Simulation summary

Ac1 N7 P2 Si2(010) slab in Pmn21
functional: r²SCAN
ionization energy: 5.3 eV

delafossite copper(I) gallium oxide(01-12) slab in R-3m
functional: r2SCAN+rVV10
ionization energy: 4.9 eV

YTeBr in Cmcm, (010) surface
functional: r2SCAN+D4
ionization energy: 5.8 eV

ThNBr (thorium nitride bromide) in P4/nmm, (001) facet
functional: r2SCAN+rVV10
ionization energy: 6.2 eV

Cl1 Ga1 Te1(010) slab in Pnnm
functional: r2SCAN+rVV10
ionization energy: 6.8 eV

LiReN2 in P63/mmc, (0001) surface
functional: r²SCAN
ionization energy: 2.0 eV

Nowotny–Juza LiMgAs(110) slab
functional: r2SCAN+rVV10
ionization energy: 4.8 eV

Al1 In1 O3(10-10) slab in P63/mmc
functional: r2SCAN+rVV10
ionization energy: 5.8 eV

YWN3 in R3c, (11-20) surface
functional: r²SCAN
ionization energy: 5.8 eV

defect chalcopyrite zinc gallium sulfide(100) slab in I-4
functional: r2SCAN+rVV10
ionization energy: 6.5 eV

Cs1 F2 Tl1(10-1) slab in P21/m
functional: r2SCAN+rVV10
ionization energy: 5.0 eV

Ruddlesden-Popper barium orthoplumbate(001) slab in I4/mmm
functional: r2SCAN+rVV10
ionization energy: 4.1 eV

Ba1 Be2 O7 Si2(010) slab in Pmn21
functional: r²SCAN
ionization energy: 6.4 eV

CuPt6S14 in P-1, (100) surface
functional: r²SCAN
ionization energy: 6.1 eV

distorted perovskite strontium hafnium sulfide(100) slab
functional: r2SCAN+rVV10
ionization energy: 6.3 eV

ordered HfNI0.5Cl0.5(001) slab in P21/m
functional: r2SCAN+D4
ionization energy: 6.0 eV